At the r2SCAN ΔSCF on r2SCAN+rVV10 geometries level, an O atom (bonded to H and C) of intact adsorbed acetic acid on bare β-Si3N4 (0001) surface (surface concentration Γ = 0.67 nm⁻²) (remark: not checked against measurements; the surface is metastable, as it has a lower form; at best metastable, as a reacted form is lower) shows a core-level O 1s binding-energy shift (relative to O bonded to H and C in gaseous AcOH) of -2.12 eV, an initial-state part of the O 1s shift (relative to O bonded to H and C in gaseous AcOH) of -0.56 eV and a final-state (screening) part of the O 1s shift (relative to O bonded to H and C in gaseous AcOH) of -1.56 eV.
According to PBEsol ΔSCF on HSE06 geometries, an O atom (bonded to 2 Si at 1.61 to 1.62 Å with an angle of 129°; 4.8 Å from the defect's centre; 6.1 Å into the amorphous SiO2 from the interface) at interstitial H (charge -1; 5.2 Å into the amorphous SiO2 from the interface) in a stack of monoclinic HfO2(001) slab supported on non-crystalline SiO2 (remark: atoms' shifts narrowly missed their lab check; one small model of the interface) has a core-level O 1s binding-energy shift (relative to the same atom without the defect) of -0.51 eV, an initial-state part of the O 1s shift (relative to the same atom without the defect) of -0.50 eV and a final-state (screening) part of the O 1s shift (relative to the same atom without the defect) of -0.01 eV.
At the HSE06 ΔSCF level, an O atom (bonded to 2 Si at 1.61 to 1.70 Å with an angle of 117°; 3.3 Å from the defect's centre; 0.5 Å into the Si from the interface) at a Si dangling bond (backed by three Si, a model of the Pb1 centre) (charge +1; 1.4 Å into the Si from the interface) in a stack of Si(001)–SiO2 interface subjected to a biaxial compression of 1.5% (remark: atoms' shifts narrowly missed their lab check; one small model of the interface) shows a core-level O 1s binding-energy shift (relative to the same atom without the defect) of 0.47 eV.
At the RPBE ΔSCF on r2SCAN+rVV10 geometries level, an O atom (bonded to H and C) of intact adsorbed EtCOOH on CoSi2(111) without adsorbates, its outer trilayer consisting of one Co plane between two Si planes (surface concentration Γ = 0.91 nm⁻²) (remark: not checked against measurements; at best metastable, as a reacted form is lower) shows a core-level O 1s binding-energy shift (relative to O bonded to H and C in gaseous EtCOOH, after adding the adsorbate-free surface's work function) of -1.48 eV.